Computed values

At the LAK on r2SCAN geometries level, an O atom (bonded to 2 In and 2 Zn; 3.42 Å from the defect) at an O vacancy (charge 0; the missing O was bonded to 2 In and 1 Ga; nearest metals Ga at 1.7 Å, In at 1.9 Å, In at 2.7 Å, In at 3.5 Å and In at 3.6 Å) in InGaZnO4 in the amorphous phase (remark: such values missed their lab check; a learned potential made the glass) shows a quadrupole coupling C_Q of ¹⁷O of -3.08 MHz.